the gas-phase dissociative electron attachment e⁻ + ZnMe2(SMe2) → ZnMe(SMe2) + CH3⁻ / ωB97M-V//ωB97X-D3(BJ) (remark: not checked against measurements) / thermochemical threshold energy at 0 K: 3.15 eV
Cl-loss channel forming B(NH2)2⁻ in DEA to gaseous BCl(NH2)2 / PBE0-D3(BJ)//ωB97X-D3(BJ) (remark: not checked against measurements) / thermochemical threshold energy at 0 K: 5.32 eV
the gas-phase dissociative electron attachment e⁻ + Sb(vinyl)Cl2 → SbCl2 + C2H3⁻ / ωB97M-V//ωB97X-D3(BJ) (remark: not checked against measurements) / thermochemical threshold energy at 0 K: 2.11 eV
electron-impact polar dissociation of Mg(O2CH) gas to O2CH⁻ + Mg⁺ / ωB97M-V//ωB97X-D3(BJ) (remark: not checked against measurements) / thermochemical threshold energy at 0 K: 7.72 eV
the gas-phase dissociative electron attachment e⁻ + RuCpMe(CO) → RuMe(CO)⁻ + Cp / r²SCAN-D4//ωB97X-D3(BJ) (remark: not checked against measurements; a ground state's spin is unsure) / thermochemical threshold energy at 0 K: 2.47 eV
ionizing electron collision that splits a free CdI molecule to give I + Cd⁺ + 2e / PBE0-D3(BJ)//ωB97X-D3(BJ) (remark: not checked against measurements) / thermochemical threshold energy at 0 K: 9.90 eV
the gas-phase dissociative ionization e⁻ + AlCl(NHtBu) → Al(NHtBu)⁺ + Cl + 2 e⁻ / r²SCAN-D4//ωB97X-D3(BJ) (remark: not checked against measurements) / thermochemical threshold energy at 0 K: 11.18 eV
gas-phase dissociative electron attachment e⁻ + MoCl5(NHMe2) → MoCl4(NHMe2) + Cl⁻ / r²SCAN-D4//ωB97X-D3(BJ) (remark: not checked against measurements) / thermochemical threshold energy at 0 K: -1.52 eV
gas-phase ion-pair formation e⁻ + PH(OMe) → P(OMe)⁺ + H⁻ + e⁻ / CCSD(T)//ωB97X-D3(BJ) (remark: not checked against measurements) / thermochemical threshold energy at 0 K: 10.31 eV
neutral loss of OH on electron ionization of gaseous SiOF(OH) (products: SiOF⁺ + OH + 2 e⁻) / ωB97M-V//ωB97X-D3(BJ) (remark: not checked against measurements) / thermochemical threshold energy at 0 K: 15.38 eV
loss of F⁻ from TeO2F on gas-phase electron attachment to leave neutral TeO2 / CCSD(T)//ωB97X-D3(BJ) (remark: not checked against measurements) / thermochemical threshold energy at 0 K: -1.01 eV
O-loss channel forming CoI⁻ in DEA to gaseous CoOI / ωB97M-V//ωB97X-D3(BJ) (remark: not checked against measurements; unsure, as CCSD(T) disagrees; a ground state's spin is unsure) / thermochemical threshold energy at 0 K: 2.32 eV
gas-phase dissociative electron attachment e⁻ + Ge(allyl)Me3 → Ge(allyl)Me2⁻ + CH3 / PBE0-D3(BJ)//ωB97X-D3(BJ) (remark: not checked against measurements) / thermochemical threshold energy at 0 K: 1.97 eV
gas-phase ion-pair dissociation e⁻ + InFBr → InBr⁺ + F⁻ + e⁻ / B2GP-PLYP-D3(BJ)//ωB97X-D3(BJ) (remark: not checked against measurements) / thermochemical threshold energy at 0 K: 8.54 eV
the gas-phase dissociative electron attachment e⁻ + Cu(N2) → Cu⁻ + N2 / ωB97M-V//ωB97X-D3(BJ) (remark: not checked against measurements) / thermochemical threshold energy at 0 K: -1.10 eV
dissociative electron ionisation of an isolated PH(NH2) molecule giving neutral P(NH2), H⁺ and 2 outgoing electrons / B2GP-PLYP-D3(BJ)//ωB97X-D3(BJ) (remark: not checked against measurements; a structure keeps a stray imaginary mode; a ground state's spin is unsure) / thermochemical threshold energy at 0 K: 16.73 eV
gas-phase dissociative ionization e⁻ + AlCl3(NHMe2) → AlCl2(NHMe2)⁺ + Cl + 2 e⁻ / r²SCAN-D4//ωB97X-D3(BJ) (remark: not checked against measurements) / thermochemical threshold energy at 0 K: 11.26 eV
electron-attachment-induced dissociation of vapor-phase CF3CF=CHF into CF3CFCH⁻ and neutral F, parent molecule: (Z)-1,2,3,3,3-pentafluoropropene / ωB97M-V//ωB97X-D3(BJ) (remark: not checked against measurements) / thermochemical threshold energy at 0 K: 2.93 eV
e + OsOCl → Cl + OsO+ + 2e (dissociative ionization, gas phase) / CCSD(T)//ωB97X-D3(BJ) (remark: not checked against measurements; some of this molecule's thresholds have a large triples correction; a ground state's spin is unsure) / thermochemical threshold energy at 0 K: 13.45 eV
gas-phase ion-pair process e⁻ + GeH(OH)3 → GeH(OH)2⁺ + OH⁻ + e⁻ / r²SCAN-D4//ωB97X-D3(BJ) (remark: not checked against measurements) / thermochemical threshold energy at 0 K: 10.26 eV
gas-phase ion-pair formation e⁻ + BMe3(NMe3) → BMe2(NMe3)⁺ + CH3⁻ + e⁻ / ωB97M-V//ωB97X-D3(BJ) (remark: not checked against measurements) / thermochemical threshold energy at 0 K: 8.16 eV
the gas-phase dissociative electron attachment e⁻ + LaBr2 → LaBr⁻ + Br / CCSD(T)//ωB97X-D3(BJ) (remark: not checked against measurements) / thermochemical threshold energy at 0 K: 3.35 eV
gas-phase ion-pair formation e⁻ + IrMe3 → IrMe2⁺ + CH3⁻ + e⁻ / ωB97M-V//ωB97X-D3(BJ) (remark: not checked against measurements; includes a large, rough spin-orbit shift) / thermochemical threshold energy at 0 K: 10.45 eV
e + CF2ClBr → Cl + CF2Br+ + 2e (dissociative ionization, gas phase) / B2GP-PLYP-D3(BJ)//ωB97X-D3(BJ) (remark: this method's mean absolute error is over its lab check's limit) / thermochemical threshold energy at 0 K: 11.67 eV
gas-phase dissociative ionization e⁻ + Se(OMe) → Se⁺ + OCH3 + 2 e⁻ / ωB97M-V//ωB97X-D3(BJ) (remark: not checked against measurements) / thermochemical threshold energy at 0 K: 12.05 eV
dissociative electron ionisation of an isolated LuCl3 molecule giving neutral LuCl2, Cl⁺ and 2 outgoing electrons / ωB97M-V//ωB97X-D3(BJ) (remark: not checked against measurements) / thermochemical threshold energy at 0 K: 18.21 eV
dissociative electron ionisation of an isolated Si2H5Cl molecule giving neutral Si2H5, Cl⁺ and 2 outgoing electrons, parent molecule: chlorodisilane / r²SCAN-D4//ωB97X-D3(BJ) (remark: not checked against measurements) / thermochemical threshold energy at 0 K: 17.42 eV
dissociative electron ionisation of an isolated SiH2Cl2 molecule giving neutral SiH2Cl, Cl⁺ and 2 outgoing electrons / B2GP-PLYP-D3(BJ)//ωB97X-D3(BJ) (remark: not checked against measurements) / thermochemical threshold energy at 0 K: 17.54 eV
the gas-phase dissociative electron attachment e⁻ + AuMe(CNMe) → AuMe⁻ + CNMe, CNMe: methyl isocyanide / PBE0-D3(BJ)//ωB97X-D3(BJ) (remark: not checked against measurements) / thermochemical threshold energy at 0 K: 1.32 eV
the gas-phase ion-pair formation e⁻ + Zn(allyl)Me → ZnMe⁺ + allyl⁻ + e⁻ / ωB97M-V//ωB97X-D3(BJ) (remark: not checked against measurements) / thermochemical threshold energy at 0 K: 9.22 eV
gas-phase ion-pair formation e⁻ + ZrCl4(NCMe) → ZrCl3(NCMe)⁺ + Cl⁻ + e⁻, NCMe: acetonitrile / B2GP-PLYP-D3(BJ)//ωB97X-D3(BJ) (remark: not checked against measurements) / thermochemical threshold energy at 0 K: 7.05 eV
the gas-phase dissociative electron attachment e⁻ + Mo(C2H4)(CO)4 → Mo(C2H4)(CO)3⁻ + CO / ωB97M-V//ωB97X-D3(BJ) (remark: not checked against measurements) / thermochemical threshold energy at 0 K: 0.05 eV